1. intermetallic RhPtCu2 (P4/mmm), gallium at the platinum position, 1 in 8: r2SCAN cell length a 3.815 Å, cell length c 3.597 Å, average nearest-neighbor distance at the 12-coordinate dopant site 2.615 Å, volume change per atom -0.311 %
2. intermetallic Zr12AgAl3 (P4/mmm), neutral aluminum-on-zirconium antisite defect (site 5 of 5), 32-atom cell, from the pure elements: HSE06 (remark: doubtful: it includes the strain energy of another functional's geometry) ΔE_f -0.18 eV
3. intermetallic Sc3HfCu2 (P4/mmm), (110) surface plane, 4.5 Å film: r2SCAN average DOS within approximately ±0.2 eV of the Fermi level 1.100 states/eV per atom
4. ZrCuGeAs (P4/nmm): PBEsol average DOS within approximately ±0.4 eV of the Fermi level 0.180 states/eV per atom
5. intermetallic Ta3Mo4, (001) surface slab, about 11 Å thick ({100} on the underlying cubic axes): MS-PBEl work function Φ 3.71 eV
6. Ca2TeF2 (I4/mmm), La substituting for Ca, 1 in 10: DSH computed largest E_g near the Fermi energy 1.751 eV, computed HOMO-LUMO gap 1.418 eV, net μ_spin per cell 1 Bohr magnetons, maximum atom-resolved spin moment 0.212 Bohr magnetons
7. intermetallic BaPd2Ga (R-3m), (11-20) surface plane, 13.1 Å film: SevenNet-0 (machine-learned potential) specific surface energy 0.67 J/m²
8. Ba3ScPb2O9 (barium scandium lead oxide) (P-3m1), neutral missing barium atom (site 2 of 2), 30-atom cell, from the pure elements: SG4 ΔE_f 9.20 eV
9. AgCu2TiS4 (I-42m), Se substituting for S, 1 in 16: LDA average DOS within approximately ±0.4 eV of the Fermi level 0.625 states/eV per atom
10. intermetallic PdAu3Sn6 (P3m1), (11-20) surface plane, 9.0 Å film: HSE06 (remark: doubtful) average DOS within approximately ±0.2 eV of the Fermi level 0.286 states/eV per atom
11. AcHO2 (P21/m), (010) surface, 12.2 Å film: PBEsol E_vac − E_VBM 3.90 eV
12. Ta2ZnBr5Cl (Cm): r2SCAN+D3(BJ) volume 23.6 Å³ per atom
13. Mg2Rh6C (Fm-3m), (111) surface, 13.6 Å film: vdW-DF2 work function Φ 5.02 eV
14. intermetallic Hf2RhZn (P4/mmm), (110) surface plane, 9.3 Å film: r2SCAN mean nearest-neighbour (NN) spacing 2.743 Å, height difference between the highest and lowest nuclei in the film 7.300 Å, shortest interatomic distance 2.630 Å
15. MgCd4Se2Te3 (R3m), (11-20) surface plane, 8.9 Å film: LDA computed bandgap energy 1.61 eV
16. intermetallic Ti4TaRu3Cu2 (Cm), neutral copper-on-ruthenium antisite defect (site 1 of 3), 30-atom cell: r2SCAN average DOS within approximately ±0.4 eV of the Fermi level 0.660 states/eV per atom